Calculated properties

ZrCl4 adsorbed on a β-Si3N4(10-10) surface terminated with 4.5 NH2 nm⁻² and 4.5 NH nm⁻² (coverage 0.76 × 10¹⁴ cm⁻², molecular state) was studied in r²SCAN+rVV10, where its net charge of the adsorbed species by Bader partitioning equals -0.23 e and its E_vac(after adsorption) − E_vac(before adsorption) equals 1.63 eV.

Within r²SCAN+rVV10, InMe3 adsorbed on Si(100)-(2×1), with one Br on each dimer atom (coverage 0.85 × 10¹⁴ cm⁻², molecular state) (remark: at best metastable, as a reacted form is lower in r2SCAN+rVV10) is found to have a net charge of the adsorbed species by Bader partitioning of -0.02 e and an E_vac(after adsorption) − E_vac(before adsorption) of 0.15 eV.

Ni(CH3CH(CH2)CH3)Cl adsorbed on Al-terminated Ni2Al3(10-11) was studied in rev-vdW-DF2, where its net charge of the adsorbed species by Bader analysis equals -2.82 e, its work-function difference between the surface with and without the adsorbate, one adsorbate per 1.21 nm² equals 0.12 eV and its largest harmonic frequency of the adsorbed species equals 2998 1/cm.

atomic I adsorbed on Ni/Si-terminated NiSi(111) precovered with 1.9 (EtCp) per nm² (1.54 nm² cell) was studied in rev-vdW-DF2, where its net charge of the adsorbed species by Bader analysis equals -0.48 e, its adsorption-induced work function change equals 0.19 eV and its largest harmonic frequency of the adsorbed species equals 121 1/cm.

CoCp2 adsorbed on hydroxylated wurtzite ZnO(0001), with 5.6 bridging OH per nm² (coverage 0.92 per nm², intact) was studied in r²SCAN+rVV10 (remark: the slab has an unscreened polarization field; at best metastable, as a reacted form is lower in r2SCAN+rVV10), where its net charge of the adsorbed species by Bader partitioning equals -0.02 e, its E_vac(after adsorption) − E_vac(before adsorption) equals -0.05 eV and its absolute value of the Hirshfeld magnetic moment on the adsorbate equals 0.99 Bohr magnetons.

Al(CH3)2* on Al/Rh-terminated RhAl(110) precovered with 11.9 F*/nm² (1.01 nm² surface supercell) was studied in rev-vdW-DF2 (remark: the surface itself rearranges; the layer rearranges into a lower form than its reference; an adsorbed state may be short-lived; the layer has a lower arrangement that the search missed; may include a further rebuilding of the surface), where its net charge of the adsorbed species by Bader analysis equals 0.95 e, its adsorption-induced work function change equals -0.61 eV and its largest harmonic frequency of the adsorbed species equals 3016 1/cm.

CH3CH(CH3)OH adsorbed on Mo(110) precovered with 1.8 CH2CHCHCH2 per nm² (1.12 nm² cell) was studied in rev-vdW-DF2 (remark: the layer has a lower arrangement that the search missed), where its net charge of the adsorbed species by Bader analysis equals -0.09 e, its adsorption-induced work function change equals -0.69 eV and its largest harmonic frequency of the adsorbed species equals 3252 1/cm.

SiH4 adsorbed on Ru(10-15) precovered with 2.4 Me-amd per nm² (1.69 nm² cell, Me-amd: N,N'-dimethylacetamidinate) was studied in rev-vdW-DF2 (remark: an adsorbed state may be short-lived; only a state on top of the layer, and a chemisorbed one may have been missed; it may split as it lands), where its net charge of the adsorbed species by Bader analysis equals -0.02 e, its adsorption-induced work function change equals 0.11 eV and its largest harmonic frequency of the adsorbed species equals 2176 1/cm.

Within r²SCAN+rVV10, Hf(NMe2)4 adsorbed on bare WC(0001), ending in W (coverage 1.14 × 10¹⁴ cm⁻², molecular state) (remark: at best metastable, as a reacted form is lower in r2SCAN+rVV10) is found to have a net charge of the adsorbed species by Bader partitioning of -0.39 e and a work function change upon adsorption of -1.96 eV.

Within r²SCAN+rVV10, BCl3 on a c(2×2)-Cl/Cu(100) surface with half a monolayer of Cl in the fourfold hollows (coverage 0.99 × 10¹⁴ cm⁻², molecular state) is found to have a net charge of the adsorbed species by Bader partitioning of 0.00 e and a work function change upon adsorption of 0.02 eV.

Within r²SCAN+rVV10, SiH2Cl2 adsorbed on a bare GaSb(110) slab (coverage 0.63 × 10¹⁴ cm⁻², molecular state) (remark: at best metastable, as a reacted form is lower in r2SCAN+rVV10) is found to have a net charge of the adsorbed species by Bader partitioning of -0.05 e and an E_vac(after adsorption) − E_vac(before adsorption) of -0.10 eV.

COOH adsorbed on Ir(100) was studied in rev-vdW-DF2, where its net charge of the adsorbed species by Bader analysis equals -0.24 e, its work-function difference between the surface with and without the adsorbate, one adsorbate per 1.19 nm² equals -0.07 eV and its largest harmonic frequency of the adsorbed species equals 3558 1/cm.